When V_O near the SiO$_2$/4H-SiC interface, polar (0001) and (000-1) faces (0.4 Å into the amorphous SiO2 from interface 2, the C face, (000-1), of 4H-SiC against SiO2, total charge +1, reaction: among the atoms of Si-H-C, a step that breaks C-H and forms C-Si and O-H) is calculated with r2SCAN + transition-state theory with a kT/h prefactor (remark: one path at one site in one model; a more direct path may be much lower; more than one step, with one saddle converged; not checked against measurements), the log10(k$_{forward}$ [s⁻¹]), ZPE included, at 125 °C is -6.5 and the log10(k$_{forward}$ [s⁻¹]), ZPE included, at 400 °C is 1.6.
We ran r2SCAN+rVV10 on a substrate-free HfO$_2$ film with a thickness of 5 cation layers, cut parallel to the (111) plane of the polar Pca21 crystal (polar axis along c, 1 NH$_3$ adsorbed on each surface per 45 Å² cell) (remark: not checked against measurements) and found that its layer-averaged cation Bader charge (cation layer 1, numbered from the positive face of the polarisation) is 2.63 e, its layer-averaged cation Bader charge (cation layer 2, numbered from the positive face of the polarisation) is 2.66 e, its layer-averaged cation Bader charge (cation layer 3, numbered from the positive face of the polarisation) is 2.66 e, its layer-averaged cation Bader charge (cation layer 4, numbered from the positive face of the polarisation) is 2.67 e and its layer-averaged cation Bader charge (cation layer 5, numbered from the positive face of the polarisation) is 2.64 e.
We ran PBEsol on tetragonal (P42/nmc) Hf$_{0.5}$Zr$_{0.5}$O$_2$ with uncompensated O vacancies on 1.56% of the O sites (epitaxially strained to the (111) plane of the polar phase at 0% biaxial strain, in its own lowest-energy orientation, single Hf$_{16}$Zr$_{16}$O$_{63}$ SQS) (remark: not checked against measurements) and found that its smallest pseudocubic lattice constant is 5.052 Å, its b$_{pc}$ (a$_{pc}$ ≤ b$_{pc}$ ≤ c$_{pc}$) is 5.053 Å and its longest pseudocubic lattice parameter is 5.177 Å.
When Ga substituting for Ir at an intrinsic stacking fault (ISF) on (111) in Ir (space group Fm$\bar{3}$m, #225) is calculated with PBEsol on r2SCAN geometries (remark: not checked against measurements), the ΔE$_{seg}$ (site adjacent to the fault plane, nearest position, negative = segregation favored) is -0.285 eV.
When the Σ49 (9-14)[11-2] symmetric tilt grain boundary in bcc Mo is calculated with PBEsol (remark: the same calculation in r2SCAN missed its lab check), the γ$_{GB}$ is 2.277 J/m2.
When HF$_2$⁻ attack on a Hf(OH)$_3$-OHf(OH)$_3$ cluster representing HfO$_2$ with Hf–O bond rupture in aqueous medium (pathway with the entering group first bound to the metal, at 1 M etchant with 2 more explicit waters) is calculated with LC-ωPBE-D3(BJ)/SMD//B3LYP-D4 (remark: this method missed its lab check; the change with temperature is unreliable; the metal has fewer neighbors than in many solids, so may react far more easily than its film; the metal may hold too few waters; ωB97M-V's barriers on metals are below measured ones; forms with a further bridge, which can be much lower, were left out), the log₁₀(k$_{TST}$/s⁻¹) per bond (80 °C, [etchant] = 1 M) is 3.2.
When the reaction MoCl5 → MoCl4* + Cl* (dissociative adsorption) on clean (111) surface of Au (1.16 nm² supercell) is calculated with rev-vdW-DF2//r2SCAN+rVV10 (remark: r2SCAN+rVV10 missed its lab check on barriers), the activation barrier relative to the adsorbed state is 0.39 eV, the ΔE‡ measured from the infinitely separated reactants is -0.69 eV, the ΔE‡_rev is 0.08 eV and the ΔE‡_overall, largest rise from any state to a subsequent one is 0.39 eV.
When an O atom (bonded to 2 In and 2 Zn; to 2 In and 1 Zn without the defect; 3.51 Å from the defect) at an O vacancy holding one H (charge +1; as H on metal; the missing O was bonded to 1 In, 1 Ga and 1 Zn; nearest metals Ga at 1.5 Å, Zn at 2.4 Å, In at 3.3 Å, Zn at 3.4 Å and Zn at 3.4 Å) in low-density amorphous InGaZnO$_4$ (5.24 g/cm³) is calculated with r²SCAN (remark: such values missed their lab check; a learned potential made the glass), the ¹⁷O quadrupolar coupling constant C_Q is 3.79 MHz and the electric field gradient asymmetry parameter is 0.13.